Calculated properties

r²SCAN run on (110) Sn2ZnAg6 surface (space group Immm, No. 71), 8.5 Å thick layer finished: γ_surf = 0.49 J/m2
PET-MAD-S 1.6 (machine-learned potential) run on (100) Al3Ga2As3Sb2 surface (space group I-4m2, No. 119), 4.2 Å thick layer finished: γ_surf = 0.56 J/m2
r²SCAN run on (11-20) InSnRbCl6 surface (space group P312, No. 149), 7.0 Å thick layer finished: γ_surf = 0.06 J/m2
vdW-DF-C09 run on Pb3SSe2 (space group P21/m), (100) surface, 14.8 Å film finished: γ_surf = 0.67 J/m2